Task: estimate the r2SCAN result for MoNi2 in Cmcm (at the lattice parameters of MoRh2).
Answer: density of states within about 0.2 eV of the Fermi level 0.917 states/eV per atom

Task: estimate the r2SCAN+SOC result for TiWGe2Si2 in F222.
Answer: density of states within about 0.2 eV of the Fermi level 0.336 states/eV per atom

Task: estimate the HSE06 result for PtNi5 in P-6m2 (remark: doubtful: the cell isn't fully relaxed).
Answer: density of states within about 0.2 eV of the Fermi level 0.279 states/eV per atom, spin polarisation near the Fermi level -8.55 % and largest spin moment on one atom 1.325 μB

Task: estimate the PBEsol result for YRe2Ga2C in P4/mmm (at the lattice parameters of YMn2Ga2C).
Answer: density of states within about 0.2 eV of the Fermi level 0.432 states/eV per atom

Task: estimate the optB88-vdW result for ScTi2B6 in P6/mmm.
Answer: density of states within about 0.2 eV of the Fermi level 0.200 states/eV per atom

Task: estimate the PBEsol result for Sr2ScO4 in I4/mmm (remark: doubtful: the average over energy may be far from the value at the Fermi level itself, and can even change the other way).
Answer: density of states within about 0.2 eV of the Fermi level 1.227 states/eV per atom

Task: estimate the WC result for LuNi4Sn in Cmmm.
Answer: density of states within about 0.2 eV of the Fermi level 0.762 states/eV per atom

Task: estimate the SCAN result for FeIr7 in Fm-3m (remark: not the ground state; doubtful).
Answer: density of states within about 0.2 eV of the Fermi level 0.740 states/eV per atom